At the DFT (r2SCAN) level, La₂SiO₄Te in Pbcm shows a phonon free energy at 50 K of 63 meV/atom, a phonon free energy at 100 K of 60 meV/atom, a phonon free energy at 200 K of 47 meV/atom, a phonon free energy at 298 K of 26 meV/atom, a phonon free energy at 600 K of -76 meV/atom and a phonon free energy at 1000 K of -265 meV/atom. At the DFT (r2SCAN) level, β-divanadium nitride in P3̄1m shows a phonon cutoff energy of 83 meV.